Calculated properties

Task: estimate the r²SCAN+rVV10 result for a tetragonal PbTiO3(001) film (space group P4mm) between two short-circuited RuO2-terminated SrRuO3(001) electrodes (17-cation-plane film, PbO termination, cubic perovskite SrRuO3 electrodes coherently strained to the film, sharp single-domain model, top terminal cation plane fully Ca-substituted, polarization down, planes numbered from the top (the interface P points away from)) (remark: not checked against measurements).
Answer: out-of-plane polar cation–anion displacement δ_z in cation plane 7 0.28 Å, out-of-plane polar cation–anion displacement δ_z in cation plane 8 0.23 Å, out-of-plane polar cation–anion displacement δ_z in cation plane 9 0.28 Å, out-of-plane polar cation–anion displacement δ_z in cation plane 10 0.23 Å, out-of-plane polar cation–anion displacement δ_z in cation plane 11 0.28 Å and out-of-plane polar cation–anion displacement δ_z in cation plane 12 0.23 Å

Q: What does r²SCAN+rVV10 give for a wurtzite AlN(0001) thin-film capacitor with its top and bottom Pt(111) electrodes shorted together (8 cation planes thick, fcc Pt strained to fit the film, single domain, with 1/3 O added for each outermost cation at its top interface, polarized toward the top interface, planes counted from the interface that the polarization points away from) (remark: not checked against measurements; an electrode reconstructed; an interface reacted)?
A: The out-of-plane polar cation–anion displacement δ_z in cation plane 7 is 0.56 Å and the out-of-plane polar cation–anion displacement δ_z in cation plane 8 is -0.05 Å.

Task: estimate the r²SCAN+rVV10 result for (0001)-oriented wurtzite Zn0.67Mg0.33O between short-circuited titanium-terminated TiC(111) electrodes (8 cation planes, ordered alloy with zigzag chains of the minority cation, rock-salt TiC strained to the film, single domain, planes counted from the interface the polarization points away from) (remark: not checked against measurements; the electrode is strained by up to 6.1%; an interface reacted).
Answer: out-of-plane polar cation–anion displacement δ_z in cation plane 7 0.68 Å and out-of-plane polar cation–anion displacement δ_z in cation plane 8 -1.05 Å

Q: What does r²SCAN+rVV10 give for a shorted capacitor of tetragonal (P4mm) BaTiO3 (001) between O-ended RuO2(110) electrodes (11 cation planes thick, ending in BaO, rutile RuO2 strained to fit the film, single domain, polarity named as it started, planes counted from the interface that the polarization points away from) (remark: not checked against measurements; the film didn't stay uniform, so its phase and any polarization are only the starting ones; an interface reacted)?
A: The out-of-plane polar cation–anion displacement δ_z in cation plane 7 is 0.09 Å, the out-of-plane polar cation–anion displacement δ_z in cation plane 8 is 0.09 Å, the out-of-plane polar cation–anion displacement δ_z in cation plane 9 is 0.12 Å, the out-of-plane polar cation–anion displacement δ_z in cation plane 10 is 0.05 Å and the out-of-plane polar cation–anion displacement δ_z in cation plane 11 is -0.01 Å.

Task: estimate the r²SCAN+rVV10 result for a short-circuited MIM structure (insulator: wurtzite AlN(0001), electrodes: IrAl(110)) (8 cation planes thick, CsCl-type IrAl strained to fit the film, abrupt single-domain model, polarized from bottom to top, with one N vacancy in the outermost layer at the top interface, one per 83 Å², neutral cell, planes counted from the interface that the polarization points away from) (remark: not checked against measurements; the electrode is strained by up to 5.8%).
Answer: out-of-plane polar cation–anion displacement δ_z in cation plane 7 0.59 Å and out-of-plane polar cation–anion displacement δ_z in cation plane 8 0.63 Å

Q: What does r²SCAN+rVV10 give for a wurtzite Al0.75Y0.25N(0001) thin-film capacitor with its top and bottom Mo(110) electrodes shorted together (8 cation planes thick, ordered alloy with zigzag chains of the rarer cation, bcc Mo strained to fit the film, single domain, planes counted from the interface that the polarization points away from) (remark: not checked against measurements; the electrode is strained by up to 5.1%; an interface reacted)?
A: The out-of-plane polar cation–anion displacement δ_z in cation plane 7 is 0.61 Å and the out-of-plane polar cation–anion displacement δ_z in cation plane 8 is 0.44 Å.